Simulation summary

| Compound | Space group | System | Theory | Remark | Result |
|---|---|---|---|---|---|
| gas-phase insertion ScCp2Cl + SiH2 → Sc(SiH2Cl)Cp2 | - | - | ωB97X-D3(BJ) | the bond is only partly broken in the product | ΔS_rxn at 298 K and 1 bar -170.1 J/(mol K); zero-point energy difference (products minus reactants) 15.4 kJ mol⁻¹ |
| rearranged form of amorphous Al2O3 with F | - | one impact of a neutral 35 eV Ar atom, incident along the normal, on a line that passes 1.32 Å from F 0.7 Å above the top and 1.45 Å from Al 0.5 Å below the top, slab at 0 K, depths below the host's highest atom, negative above it | r²SCAN molecular dynamics | one trajectory, not a mean; a learned potential made the glass | kinetic energy of the substrate at t = 32 fs 10.28 eV; kinetic energy of the substrate at t = 34.8 fs 13.33 eV; kinetic energy of the substrate at t = 58.1 fs 12.57 eV; kinetic energy of the substrate at t = 90.7 fs 10.25 eV; kinetic energy of the substrate at t = 131.7 fs 10.53 eV; kinetic energy of the substrate at t = 165.2 fs 12.57 eV |
| polar o-Hf₀.₅Zr₀.₅O₂ co-doped on the cation sublattice with Y (6.25%) and W (3.12%) | - | zero stress, single Zr₁₅Hf₁₄Y₂WO₆₄ SQS cell, homogeneous polarization switching with polar and spacer layers interchanged | r²SCAN+rVV10 | not checked against measurements | ferroelectric switching barrier 45.7 meV per formula unit; energy of the polarization-reversed state with respect to the starting state, for a fixed dopant arrangement 0.5 meV per formula unit; Psp (half the switching charge along c) 53.0 μC cm⁻² |
| W | Pm3̄n | vacancy-mediated yttrium diffusion, substitutional on the W site, paired with V_W | DFT-r2SCAN | this method missed its lab check on differences between solutes | activation energy of diffusion with equilibrium vacancies 5.94 eV; extrinsic diffusion activation energy (fixed vacancy concentration) 2.18 eV |
| alpha-GaN | - | scandium-vacancy pair (Sc_Ga–V_Ga), charge -2, spin 1/2, about C1 symmetry, nucleus: Sc with 4 N at 1.94 to 2.17 Å, part of the defect, 4.59 Å from the atom with the most spin | DFT-HSE06 | - | spin-up minus spin-down electron count in the atom's Voronoi cell 0.001 electrons; integrated d spin density inside the atomic PAW sphere 0.001 electrons |
| BN | F4̄3m | N knock-on, one simulation of a primary knock-on atom with 4 bonds to boron, 0 K cell of 184 atoms, launched with 97.2 eV roughly 3° off [1̄1̄1̄] and 3° from head-on toward a bonded neighbor, launch line passing 0.1 Å from the boron atom 1.6 Å ahead | PBEsol on r²SCAN geometries | not checked against measurements; run without spin, though a magnetic state lies lower | stored energy E_stored of the displacement damage after structural relaxation 19.33 eV |
| clean NiSi(010) (Pnma setting, b the shortest axis) | - | surface Si atom (bonded to 4 Ni and Si, and to Ti of the adsorbate; 0.1 Å below the adsorbate-free surface's top heavy atom) beside reacted TiBr4 (split into Br3Ti (on Ni and Si) and Br (on Si)), adsorbed at an areal density of 0.89/nm² | r²SCAN on r²SCAN+rVV10 geometries | the thin slab distorts; the surface is metastable, as it has a lower form; other products may be lower | ground-state partial charge on Si from Bader analysis 0.14 e; final-state Bader charge of Si, including the core-hole charge -0.57 e |
| a-InZnO (In:Zn = 2:1) | - | O atom (bonded to 2 In and 2 Zn; 3.19 Å from the defect) at interstitial H (charge -1; as H on metal; nearest metals In at 1.8 Å, In at 1.9 Å, In at 3.0 Å, In at 3.4 Å and Zn at 3.7 Å) | LAK on r²SCAN geometries | such values missed their lab check; a learned potential made the glass; usually not the lowest form at this charge; includes a lasting rearrangement of the glass | ¹⁷O quadrupole coupling constant (C_Q) 1.57 MHz |
| amorphous In-Ga-Zn oxide (In:Ga:Zn = 1:3:6) | - | O atom (bonded to 2 Ga and 1 Zn; 2.75 Å from the defect) at interstitial H (charge -1; as a hydroxyl; nearest metals Zn at 2.3 Å, Zn at 2.4 Å, Ga at 2.6 Å, Zn at 2.6 Å and In at 3.0 Å) | DFT-r2SCAN | not checked against measurements; a learned potential made the glass; metals trap two of the electrons, and in HSE06 such forms are almost never as stable as charge +1; includes a lasting rearrangement of the glass; without the cell's charged background, about 0.2 eV higher per unit of positive charge; with the core hole its sign may differ | initial-state chemical shift of the O 1s binding energy from its mean in the defect-free film -0.10 eV; O 1s binding energy shift without final-state effects, relative to the same atom in the absence of the defect -0.02 eV |
| substitutional S on the Te site in freestanding 2H-WTe₂ monolayer | - | - | dielectric-dependent range-separated hybrid r²SCAN | - | charge state with the lowest formation energy at midgap EF 0.00 e; single stable charge state 0.00 e |
| zinc-blende SiGe | - | fluorine-oxygen pair (Fᵢ–Oᵢ), an ordered alloy, charge 0, spin 1/2, about Cs symmetry, nucleus: O with 1 Si at 1.62 Å and 1 Ge at 1.86 Å, part of the defect, 2.61 Å from the atom with the most spin | DFT-HSE06 | this charge is never the stable one; sensitive to the k-mesh | smallest-magnitude principal value of the ¹⁷O hyperfine tensor -53.6 MHz; ¹⁷O A-tensor eigenvalue of intermediate magnitude -53.8 MHz; ¹⁷O A-tensor eigenvalue of largest magnitude -69.8 MHz; A_iso^core(¹⁷O) 3.17 MHz |
| a-GaZnO (Ga:Zn = 1:5) | - | Ga atom (bonded to 4 O; 3.79 Å from the defect) at an O vacancy holding one H (charge +1; as H on metal; the missing O was bonded to 1 Ga and 3 Zn; nearest metals Ga at 1.7 Å, Zn at 2.0 Å, Zn at 2.3 Å, Zn at 2.4 Å and Zn at 3.4 Å) | DFT-r2SCAN | such values missed their lab check; a learned potential made the glass | ⁷¹Ga quadrupole coupling C_Q (eQV_zz/h) 15.6 MHz; quadrupolar asymmetry parameter ηQ 0.67 |
| N on O's site near the interface of amorphous Al2O3 on amorphous InGa3Zn2O8 | - | 0.2 Å into the amorphous InGa3Zn2O8 from interface 1, at a site bonded to 1 Al + 1 Ga + 1 Zn | TASK | one site in one model; a nearby site is lower; a lower state of another sort isn't counted; includes a wider rearrangement of the stack; not converged with the cell's size; the same calculation in HSE06 missed its lab check | disproportionation energy U_eff for 2 D^q → D^(q+1) + D^(q−1), q = +3 1.12 eV; disproportionation energy U_eff for 2 D^q → D^(q+1) + D^(q−1), q = +2 0.04 eV |
| diamond (C) | - | substitutional cobalt atom, net charge: -2, unpaired electrons: 3, free-carrier scattering omitted | HSE06 (partly with r²SCAN force constants) + T-matrix and Boltzmann transport | the same calculation in r2SCAN missed its lab check on dopants that give free carriers; leaves out scattering by the defect's spin or reorientation; rough, as it's largely extrapolated to long waves; from a small supercell, whose images affect the defect strongly | 300 K lattice thermal conductivity at a defect density of 1E21 cm-3 200 W/(m K) |
| interstitial S atom beneath the Pd(111) surface | - | S in its lowest-energy position at 2.15–4.3 Å depth, 1.7 atoms nm⁻² | rev-vdW-DF2 | - | wavenumber ν̃ of the lowest of three localised sulfur vibrations in a static lattice 385 cm⁻¹; intermediate frequency among the three frozen-host vibrational modes of the sulfur atom 386 cm⁻¹; highest of the three vibrational frequencies of S (host atoms fixed) 436 cm⁻¹ |
| monoclinic ZrO₂ | - | lanthanum-titanium pair (La_Zr–Ti_Zr), charge 0, spin 1/2, about C1 symmetry, nucleus: Zr with 7 O at 2.02 to 2.36 Å, 2.18 Å from the atom with the most spin | DFT-HSE06 | a lower, rearranged state exists; the isotropic part lacks core polarization | ⁹¹Zr anisotropic hyperfine coupling constant b (A∥ = a + 2b) -0.61 MHz |
| 4H-SiC | - | chlorine-vacancy pair (Cl_C–V_Si), hk configuration, C(h) and Si(k) sites, total magnetic moment 1 μ_B for q = 0 and 0 μ_B for q = -1 | r²SCAN + one-dimensional multiphonon theory with HSE06 coupling | from an extrapolated curve; other routes probably dominate; such values missed their lab check badly, and real capture can be far faster | hole capture cross section by direct multiphonon emission at room temperature for the defect in charge state -1 3.1e-21 cm² |
| bare InP(110) | - | C atom (bonded to H, N and C; one of 2 alike) of intact adsorbed pyridine, coverage 0.68 per nm² | r²SCAN ΔSCF on r²SCAN+rVV10 geometries | its lab check passed, but had no case like this; less sure, as electrons probably drifted into a level that the hole pulls down | BE(C 1s) relative to E_vac of the surface prior to adsorption (single-line experimental calibration) 291.07 eV |
| cleavage of the Zr–O bond by H₃PO₄ in water for the Zr(OH)₃-OZr(OH)₃ cluster model of ZrO₂ | - | extra explicit waters: 4, etchant: 1 M, path: new group binds to the metal first | LC-ωPBE-D3(BJ)/SMD//B3LYP-D4 | this method missed its lab check; the change with temperature is unreliable; a lower path may exist; the metal has fewer neighbors than in many solids, so may react far more easily than its film; the metal may hold too few waters; ωB97M-V's barriers on metals are below measured ones; forms with a further bridge, which can be much lower, were left out | decadic logarithm of the Eyring–Polanyi rate per bond in s⁻¹ at 80 °C with etchant at 1 mol dm⁻³ 3.8; decadic logarithm of the Eyring–Polanyi rate per bond in s⁻¹ at 160 °C with etchant at 1 mol dm⁻³ 5.4 |
| Ru(0001) slab with an ordered (2×2) overlayer of O adatoms in threefold hcp positions (¼ monolayer) | - | N atom (bonded to 2 C and Zr, and to Ru of the surface) of intact adsorbed ZrCp(NMe2)3, adsorbed at an areal density of 0.99/nm² | r²SCAN ΔSCF on r²SCAN+rVV10 geometries | not checked against measurements | core-level N 1s binding-energy shift (relative to N bonded to 2 C and Zr in gaseous ZrCp(NMe2)3, a mean over 3 such atoms, after adding the adsorbate-free surface's work function) 0.37 eV; initial-state part of the N 1s shift (relative to N bonded to 2 C and Zr in gaseous ZrCp(NMe2)3, a mean over 3 such atoms, after adding the adsorbate-free surface's work function) 2.67 eV; final-state (screening) part of the N 1s shift (relative to N bonded to 2 C and Zr in gaseous ZrCp(NMe2)3, a mean over 3 such atoms, after adding the adsorbate-free surface's work function) -2.30 eV |
| B diffusion along the coincidence interface of Rh(111) with Ti(0001) | - | 16:13 coincidence cell, rotation angle 13.9°, Ti strained by 1.6% and 1.6% | RPBE | the same calculation in r2SCAN missed its lab check; an idealized interface; metastable, as the host can rebuild around the defect | activation enthalpy of diffusion in the [1̄01] direction, including any defect formation enthalpy 1.51 eV; activation enthalpy of diffusion in the [12̄1] direction, including any defect formation enthalpy 1.51 eV; minimum activation energy over directions, referenced to bulk diffusion -0.54 eV; ΔQ + E_seg for the direction of lowest activation energy, with ΔQ = Qgb − Q_bulk -0.75 eV |
| rutile SnO₂ | P4₂/mnm | scandium atom occupying a tin lattice site, charge 0, spin 1/2, about Cs symmetry, nucleus: Sn with 6 O at 2.05 to 2.07 Å, 4.84 Å from the atom with the most spin, mean of 2 alike | r²SCAN on HSE06 geometries | - | spin-up minus spin-down electron count in the atom's Voronoi cell -0.001 electrons |
| polar orthorhombic HfO₂ (space group 29) with a cation-site Sn fraction of 6.25% | - | +2% biaxial strain relative to the polar phase's (111) plane, lowest-energy orientation for this phase, one Hf₃₀Sn₂O₆₄ SQS cell | r²SCAN+rVV10 | not checked against measurements | smallest of the three pseudocubic lattice parameters 5.053 Å; bpc (apc ≤ bpc ≤ cpc) 5.076 Å; long-axis lattice parameter of the pseudocubic cell 5.296 Å |
| amorphous In-Ga-Zn oxide (In:Ga:Zn = 5:1:6) | - | O atom (neighbours Ga at 2.07 Å (which has 4 O), In at 2.16 Å (4 O), In at 2.18 Å (5 O), Zn at 2.18 Å (5 O); 2.15 Å from the defect) at an O vacancy (charge 0; the missing O was bonded to 2 In and 1 Ga; nearest metals In at 1.6 Å, Ga at 1.7 Å, In at 2.4 Å, Zn at 3.3 Å and In at 3.6 Å) | DFT-r2SCAN | not checked against measurements; a learned potential made the glass; it may ionize in a larger cell; with the core hole its sign may differ | initial-state chemical shift of the O 1s binding energy from its mean in the defect-free film 0.72 eV; O 1s binding energy shift without final-state effects, relative to the same atom in the absence of the defect 0.74 eV |